Simulation summary

| formula | system | method | remark | 0 K thermochemical threshold energy [eV] |
|---|---|---|---|---|
| gas-phase dissociative electron attachment e⁻ + SiMe3(O2CH) → SiMe2(O2CH)⁻ (rearranged) + CH3 | - | r2SCAN-D4//ωB97X-D3(BJ) | not checked against measurements | 2.35 |
| gas-phase dissociative electron attachment e⁻ + GeHMeCl → GeHCl⁻ + CH3 | - | PBE0-D3(BJ)//ωB97X-D3(BJ) | not checked against measurements | 0.49 |
| gas-phase electron-impact dissociative ionization e + BeCl2 → BeCl⁺ + Cl + 2e | - | B2GP-PLYP-D3(BJ)//ωB97X-D3(BJ) | not checked against measurements | 14.15 |
| gas-phase dissociative electron attachment e⁻ + Mg(vinyl)Cl → Mg(vinyl) + Cl⁻ | - | ωB97M-V//ωB97X-D3(BJ) | not checked against measurements | 1.37 |
| gas-phase dissociative electron attachment e⁻ + MoCpCl(CO)2 → MoCp(CO)2⁻ + Cl | - | ωB97M-V//ωB97X-D3(BJ) | not checked against measurements; a ground state's spin is unsure | 2.51 |
| F⁻ production by DEA to gas-phase SF4Cl with SF3Cl as the neutral fragment | - | PBE0-D3(BJ)//ωB97X-D3(BJ) | not checked against measurements | -1.26 |
| gas-phase dissociative electron attachment e⁻ + GeCl3(OMe) → GeCl2(OMe) + Cl⁻ | - | ωB97M-V//ωB97X-D3(BJ) | not checked against measurements | 0.29 |
| the gas-phase ion-pair formation e⁻ + Al(SiH3)Cl2 → Al(SiH3)Cl⁺ + Cl⁻ + e⁻ | - | B2GP-PLYP-D3(BJ)//ωB97X-D3(BJ) | not checked against measurements | 8.16 |
| dissociative electron capture by gaseous WH2F3 to give WHF3⁻ and atomic hydrogen | - | CCSD(T)//ωB97X-D3(BJ) | not checked against measurements; a ground state's spin is unsure | 0.59 |
| F⁻ + OsF3⁺ ion-pair channel of gas-phase OsF4 under electron impact | - | CCSD(T)//ωB97X-D3(BJ) | not checked against measurements; a ground state's spin is unsure | 10.73 |
| Br⁺ fragment ion production via e⁻ + MoO2Br → MoO2 + Br⁺ + 2e⁻ in the gas phase | - | CCSD(T)//ωB97X-D3(BJ) | not checked against measurements; some of this molecule's thresholds have a large triples correction | 15.65 |
| In(SH)(g) + e⁻ → In(g) + SH⁻(g) | - | ωB97M-V//ωB97X-D3(BJ) | not checked against measurements | 0.92 |
| gas-phase dissociative ionization e⁻ + GeHEt → GeEt⁺ + H + 2 e⁻ | - | r2SCAN-D4//ωB97X-D3(BJ) | not checked against measurements | 9.73 |
| I⁺ fragment ion production via e⁻ + BiI3 → BiI2 + I⁺ + 2e⁻ in the gas phase | - | r2SCAN-D4//ωB97X-D3(BJ) | not checked against measurements | 12.31 |
| Cl⁺ fragment ion production via e⁻ + BCl3(OH2) → BCl2(OH2) + Cl⁺ + 2e⁻ in the gas phase | - | r2SCAN-D4//ωB97X-D3(BJ) | not checked against measurements | 17.82 |
| the gas-phase dissociative ionization e⁻ + SbH(NHMe)2 → Sb(NHMe)2 + H⁺ + 2 e⁻ | - | PBE0-D3(BJ)//ωB97X-D3(BJ) | not checked against measurements | 16.28 |
| Br⁻ + SiOF⁺ ion-pair channel of gas-phase SiOFBr under electron impact | - | ωB97M-V//ωB97X-D3(BJ) | not checked against measurements | 10.45 |
| dissociative electron capture by gaseous YCl2I to give YCl2⁻ and atomic iodine | - | r2SCAN-D4//ωB97X-D3(BJ) | not checked against measurements | 2.69 |
| gas-phase dissociative electron attachment e⁻ + SnH3(NMe2) → SnH2(NMe2)⁻ + H | - | r2SCAN-D4//ωB97X-D3(BJ) | not checked against measurements | 1.03 |
| gas-phase dissociative ionization e⁻ + Hf(tBu)(OMe)3 → Hf(tBu)(OMe)2 + OCH3⁺ (rearranged) + 2 e⁻ | - | B2GP-PLYP-D3(BJ)//ωB97X-D3(BJ) | not checked against measurements | 12.65 |
| reaction Ru(CO)(g) + e⁻ → Ru⁻(g) + CO(g) | - | PBE0-D3(BJ)//ωB97X-D3(BJ) | not checked against measurements; an atom's spin-orbit lowering may be too small | 1.34 |
| F⁺ fragment ion production via e⁻ + ClF5 → ClF4 + F⁺ + 2e⁻ in the gas phase | - | B2GP-PLYP-D3(BJ)//ωB97X-D3(BJ) | not checked against measurements | 18.98 |
| gas-phase dissociative electron attachment e⁻ + EtCHO → CH2CH2CHO + H⁻ | parent molecule: propanal | r2SCAN-D4//ωB97X-D3(BJ) | not checked against measurements | 3.40 |
| the gas-phase dissociative ionization e⁻ + AlH(NCO) → AlH + NCO⁺ + 2 e⁻ | - | CCSD(T)//ωB97X-D3(BJ) | not checked against measurements | 15.46 |
| the gas-phase ion-pair formation e⁻ + HCOF → HCO⁺ + F⁻ + e⁻ | - | PBE0-D3(BJ)//ωB97X-D3(BJ) | not checked against measurements | 10.29 |
| BH3⁺ + H2O + 2e⁻ channel in electron ionization of gas-phase BH3(OH2) | - | ωB97M-V//ωB97X-D3(BJ) | not checked against measurements | 12.35 |
| gas-phase dissociative ionization e⁻ + CH2NH2 → CH2=NH⁺ + H + 2 e⁻ | parent molecule: aminomethyl radical | r2SCAN-D4//ωB97X-D3(BJ) | not checked against measurements | 11.41 |
| Cl⁻ + CClI2⁺ ion-pair channel of gas-phase CCl2I2 under electron impact | - | B2GP-PLYP-D3(BJ)//ωB97X-D3(BJ) | not checked against measurements | 6.80 |
| F⁻ production by DEA to gas-phase GaF3(CO) with GaF2(CO) as the neutral fragment | - | PBE0-D3(BJ)//ωB97X-D3(BJ) | not checked against measurements | 2.03 |
| the gas-phase ion-pair formation e⁻ + TaF5(OMe2) → TaF5⁻ + Me2O⁺ + e⁻ | - | B2GP-PLYP-D3(BJ)//ωB97X-D3(BJ) | not checked against measurements | 9.91 |
| gas-phase dissociative ionization e⁻ + MgMe(NH2) → MgMe⁺ + NH2 + 2 e⁻ | - | ωB97M-V//ωB97X-D3(BJ) | not checked against measurements | 10.20 |
| gas-phase dissociative electron attachment e⁻ + SnH2(OMe)2 → SnH(OMe)2⁻ + H | - | r2SCAN-D4//ωB97X-D3(BJ) | not checked against measurements | 0.45 |